Computed values

## TMS-functionalized α-cristobalite SiO₂(101) with 2.4 O-TMS and 2.4 OH per nm², O atom (in CO2; bonded to C) of reacted CO2 (turned into C2H3O2 (with CH3 from the slab, on Si)), adsorbate coverage of 0.61 per nm²
r2SCAN ΔSCF on r2SCAN+rVV10 geometries results
remark: its lab check passed, but had no case like this; one of several forms of this termination; other products may be lower
O 1s binding energy (referenced to the vacuum level of the adsorbate-free surface, calibrated to one measured line): 537.09 eV
O 1s core-level shift with respect to the substrate line: -0.18 eV
initial-state O 1s chemical shift referenced to the substrate signal: -0.21 eV
final-state contribution to the O 1s core-level shift relative to the substrate peak: 0.03 eV